DFT results

Crystal  Symmetry  System  Theory  Remark  Result
gaseous TeO2(OH)2⁺  -  doublet, cation of: dihydroxodioxotellurium  ωB97X-D3(BJ)  -  zero-point energy 0.864 eV; lowest harmonic wavenumber 80 cm-1; highest harmonic wavenumber 3730 cm-1
AlN(0001) with Al on-top site coverages θ(NH2) = 0.75 and θ(NH3) = 0.25  -  band of the wag of NH2 bonded to Al (mixed with the rock of NH2 bonded to Al; the 2nd highest in wavenumber of 3 such; 2 modes per cell), 1.0 nm² supercell  rev-vdW-DF2  not checked against measurements; the slab has an unscreened polarization field  infrared intensity (per cell, field normal to the surface) 0.0 km/mol
Ga8Ir3Lu3  Immm  r2SCAN-optimized geometry with lattice parameters a < b < c  LAK + Boltzmann transport with a constant relaxation time  the same calculation in r2SCAN missed its lab check on Hall coefficients for a constant mean free path; the mean Hall coefficient's sign depends on the scattering that is assumed; so anisotropic that a polycrystal's value can lie far from the mean  ordinary weak-field Hall coefficient at 295 K (negative if electron-like) (field along a) -6.04 ×10⁻¹⁰ m³/C; ordinary weak-field Hall coefficient at 295 K (negative if electron-like) (field along b) -1.88 ×10⁻¹⁰ m³/C; ordinary weak-field Hall coefficient at 295 K (negative if electron-like) (field along c) -0.250 ×10⁻¹⁰ m³/C; ordinary weak-field Hall coefficient at 295 K (negative if electron-like) (averaged over directions) -2.72 ×10⁻¹⁰ m³/C
zirconium disilicide  Cmcm  (110) surface plane, outer planes as cut: Si/Si/Zr/Zr at depths of 0.0/0.7/1.2/2.0 Å, axes: 3.7 × 14.8 × 3.7 Å  r2SCAN+rVV10//rev-vdW-DF2  not checked against measurements  surface energy 2.55 J/m2
molybdenum monophosphide  P-6m2  WC-type, uniaxial tension along [2-1-10], other stress components relaxed  r2SCAN  not checked against measurements  engineering tensile strain at the peak stress 15 %
glassy InGaZnO4  -  In atom (neighbours O at 2.04, 2.18, 2.18 and 2.22 Å; nearest metal Zn at 2.83 Å; 2.55 Å from the defect) at an O vacancy holding one H (charge 0; as H on metal; the missing O was bonded to 1 In and 3 Zn; nearest metals Zn at 1.7 Å, Zn at 1.9 Å, Zn at 2.6 Å, In at 2.7 Å and Ga at 3.2 Å)  r2SCAN  not checked against measurements; a learned potential made the glass; this method's Ga and In couplings were 30 to 70% too small in two measured radicals; the isotropic part lacks core polarization; this form is never the stable one in HSE06  isotropic ¹¹⁵In hyperfine coupling 1341 MHz; principal ¹¹⁵In hyperfine value (smallest in size) 1277 MHz; principal ¹¹⁵In hyperfine value (middle in size) 1285 MHz; principal ¹¹⁵In hyperfine value (largest in size) 1461 MHz
α-cristobalite SiO2 (101) with silanol number αOH = 4.9 nm⁻² (single silanols)  -  C atom (in C7H13N2Zr; bonded to H, 2 C and Zr; one of 5 alike) of the adsorbed product of the step O-Zr(C5H5)(NMe2)2* + NH3 → O-Zr(C5H5)(NH2)(NMe2)* + HNMe2 (earlier: ZrCp(NMe2)3 binds at O-H and loses NMe2 as HNMe2), θ = 0.61 nm⁻²  r2SCAN+rVV10  the product may have lower forms  bond length C-H 1.08 Å; bond length C-C 1.42 Å; bond length C-Zr 2.50 Å; height above the adsorbate-free surface's top heavy atom 3.0 Å
non-crystalline In–Ga–Zn oxide with [In]:[Ga]:[Zn] = 1:1:4  -  Zn atom (bonded to 4 O at 1.88 to 2.04 Å), defect-free, melt-quenched sample 2  r2SCAN with semicore states  such values missed their lab check; a learned potential made the glass  quadrupole coupling C_Q of ⁶⁷Zn 32.7 MHz
interstitial hydrogen close to the interface of nitridated SiO2 on the polar faces of 4H-SiC  -  1.5 Å into the amorphous SiO2 from interface 1, the Si face, (0001), of 4H-SiC against nitrided SiO2, bonded to 1 C at charge +2, bonded to 1 C at charge -1  TASK  one site in one model; includes a wider rearrangement of the stack; not converged with the cell's size; the same calculation in HSE06 missed its lab check  effective correlation energy U (charge +1) 1.68 eV; effective correlation energy U (charge 0) 1.37 eV
the gas-phase dissociation LaCl2I → LaClI + Cl  -  -  B2GP-PLYP-D3(BJ)//ωB97X-D3(BJ)  not checked against measurements  bond dissociation energy at 0 K 5.17 eV
Au3Cd  Pm-3m  -  RPBE + Boltzmann transport with electron-phonon scattering  the same calculation in r2SCAN missed its lab check on Hall coefficients for a constant mean free path  ordinary weak-field Hall coefficient at 295 K (negative if electron-like) -0.555 ×10⁻¹⁰ m³/C; phonon-limited Hall mobility at 295 K 7.7 cm²/(V s)
amorphous In-Zn oxide (In:Zn = 1:3)  -  Zn atom (neighbours O at 1.98, 2.06, 2.08 and 2.32 Å; H at 1.71 Å; nearest metal Zn at 2.82 Å; 1.71 Å from the defect) at interstitial H (charge -1; as H on metal; nearest metals Zn at 1.7 Å, Zn at 1.8 Å, In at 2.7 Å, Zn at 2.7 Å and Zn at 2.9 Å)  HSE06 ΔSCF on r2SCAN geometries  not checked against measurements; a learned potential made the glass; usually not the lowest form at this charge; without the cell's charged background, about 0.2 eV higher per unit of positive charge  core-level Zn 2p binding-energy shift (relative to its element's mean in the defect-free film) 0.13 eV